Computed values

Calculations on LiNi4Zn4GaGe2 (Imma) with RPBE (remark: +1.03 eV and +0.93 eV on other faces) yield a RPBE-calculated ΔE_ads(O) − ΔE_ads(CO) of 0.80 eV. With RPBE, we obtain for Rh3In5SiTe (Fmm2) (remark: +0.99 eV and +0.89 eV on other faces) a RPBE-calculated ΔE_ads(O) − ΔE_ads(CO) of 2.03 eV. With RPBE, we obtain for Na2PdPtIn intermetallic (Cc) (remark: +1.93 eV on another face) a RPBE-calculated ΔE_ads(O) − ΔE_ads(CO) of 2.28 eV.